compound & space group & system & functional & result \\
\hline
Al$_{4}$W & I4/m, No. 87 & - & DFT (r2SCAN) & atomic volume 15.1 Å³ per atom \\
NiPt & Pmmn, No. 59 & - & SevenNet-l3i5 (machine-learned potential) & G$_{H}$ 61.35 GPa; E$_{Hill}$ 166.4 GPa; Poisson's ratio (Voigt–Reuss–Hill average) 0.356; longitudinal wave velocity of the polycrystalline aggregate 4.164 km/s; v$_{t}$ (polycrystal) 1.969 km/s; Debye temperature from elastic wave velocities 278.3 K \\
BaMn2Sn2 & I4/mmm & - & vdW-DF-cx & formation energy -0.17 eV/atom \\
CdZnFr$_{2}$As$_{2}$ & P$\bar{6}$m2, No. 187 & under biaxial strain of +1.5% in the (0001) plane & hybrid DFT (HSE06) & atomic volume 35.4 Å³ per atom \\